Simulation summary

formula & space group & system & theory & remark & result & measured \\
\hline
AsS & C2/c & P = 3 GPa & HSE06+D3 & - & computed Eg (direct) 2.138 eV & - \\
LiVRhTl & F-43m & on the lattice of LiTaRhTl & GGA-PBEsol & - & bulk modulus 107 GPa & - \\
Lu3S4 & C2/m & - & PET-OMat-S (machine-learned potential) & - & V/N 22.6 Å^3/atom & - \\
Sr4AsBr5 & C2/m & - & mBEEF & - & conduction-band effective mass 0.55 m_0 & - \\
MnAl2Ge & P63/mmc & - & MACE-MPA-0 (machine-learned potential) & without LO-TO splitting & highest phonon wavenumber at q = 0 (without LO–TO splitting) 354 cm⁻¹ & - \\
Hg3S2Sn3Te4 & P4mm & - & r²SCAN & - & DOS near EF (about ±0.4 eV) 0.302 states/eV per atom & - \\
pyrite-type N2Si & - & (001)-plane biaxial strain: +2.4%, cell clamped out of plane & HSE & - & average nearest-neighbor distance ⟨dNN⟩ 1.608 Å; shortest N–neighbor distance in the first coordination shell 1.468 Å; maximum first-shell N–neighbour separation r_max 1.468 Å & - \\
AuLaTe2 & Pnnm & - & r²SCAN & - & computed Eg 1.71 eV & - \\
In2Cu3SnSb3 & Cm & - & vdW-DF-cx & - & DOS near EF (about ±0.2 eV) 0.458 states/eV per atom & - \\
Ta4Fe2NiPtSn4 & I-4 & - & GGA-PBEsol & - & orientationally averaged effective hole mass (harmonic average) 1.139 m_0; VRH shear modulus G 82.55 GPa; E_VRH 214.6 GPa; stiffness matrix element C11 297.8 GPa; stiffness matrix element C12 119.0 GPa & - \\
ordered In0.6Sc0.4N & C2/m & - & r²SCAN & - & mean bond length between the Sc site and its 6 nearest neighbours 2.274 Å & - \\
Fe5Ir & Cmmm & - & r²SCAN & - & magnetic moment per atom 2.43 μB per atom & - \\
C16H28CuN2O2 & C2/c & (100) biaxial strain, ε = -0.75% & rVV10 & doubtful & orientationally averaged effective hole mass (harmonic average) 5.304 m_0 & - \\
Ag2AuIn4 & C2/m & - & PBEsol+D3(BJ) & - & DOS near EF (about ±0.2 eV) 0.394 states/eV per atom & - \\
AgAlCd2S4 & I-42m & - & GGA-PBEsol & doubtful & mean electronic dielectric constant ε∞ 6.197; n∞ (orientational average) 2.489 & - \\
ordered In0.6Al0.4Sb0.4As0.6 & Imm2 & (010) biaxial strain, ε = +1% & r²SCAN & - & V/N 29.0 Å^3/atom & - \\
Co2Cu2Ni & P-1 & ordered P-1 structure with 61% unlike-atom pairs & r²SCAN & - & computed Eg 0.00 eV & - \\
SnSiO4 & P312 & +3% biaxial strain in the (0001) plane & r²SCAN & - & total energy per atom referenced to zero strain 15.86 meV per atom; mean biaxial stress (tension positive) 4.423 GPa & - \\
ordered Mg0.5Zn0.5LaGe & Immm & same cell size and shape as MgZnLa2Sn2 & optB86b-vdW & - & DOS near EF (about ±0.2 eV) 0.494 states/eV per atom & - \\
Cu6SnWSe8 & F-43m & - & r²SCAN & - & enthalpy of formation -0.38 eV per atom & - \\
Co2Ga3Ni & P4/mmm & (001) biaxial strain, ε = -1.5% & HSE & - & DOS near EF (about ±0.2 eV) 0.177 states/eV per atom & - \\
MnSe & P63/mmc & - & r²SCAN & not the ground state; doubtful: it relaxed to a cell whose proportions differ from the given one's by over 8% & enthalpy of formation -0.86 eV per atom & MnSe (cubic, Fm-3m): formation enthalpy -149 kJ/mol, or -0.772 eV/atom (298 K) \\
Ni2AuIn2 & P3m1 & - & MVS & - & DOS near EF (about ±0.2 eV) 0.514 states/eV per atom & - \\
BGaZr2 & R-3m & (11-20) biaxial strain, ε = +1% & HSE & - & DOS near EF (about ±0.2 eV) 0.424 states/eV per atom; mean Fermi velocity ⟨vF⟩ 4.941 10⁵ m/s & - \\
HfO6RuSr2 & C2/m & P = 10 GPa & vdW-DF2 & - & DOS near EF (about ±0.2 eV) 0.321 states/eV per atom; electron spin polarization in an energy window around EF -99.76 %; maximum spin magnetic moment on a single atom 1.401 μ_B & - \\
BiCuHf2N4 & Cmcm & - & GGA-PBEsol & doubtful & enthalpy of formation -0.73 eV per atom & - \\
rhombohedral Lu6MoO12 & R-3 & - & PBEsol0 & - & bulk modulus 171 GPa & - \\
Ag3PtGa3Ge2 & P-62m & - & LDA & doubtful: it includes the strain energy of another functional's geometry & enthalpy of formation 0.00 eV per atom & - \\
AgMoNiRh & P4mm & - & PET-OMat-S (machine-learned potential) & - & VRH shear modulus G 63.55 GPa; E_VRH 170.7 GPa; polycrystalline Poisson's ratio ν (Hill average) 0.343; polycrystalline P-wave velocity 5.037 km s⁻¹; polycrystalline transverse sound velocity 2.460 km s⁻¹; θD from the mean sound velocity 337.8 K & - \\
Al5As5InSb & P3m1 & P = 2 GPa & GGA-PBEsol & - & computed Eg (direct) 0.561 eV & - \\
Sc4PtInAlGa & R3m & - & GGA-PBEsol & - & DOS near EF (about ±0.2 eV) 0.582 states/eV per atom & - \\
Al3Ti2W & Amm2 & - & PET-OMat-S (machine-learned potential) & - & enthalpy of formation -0.25 eV per atom & - \\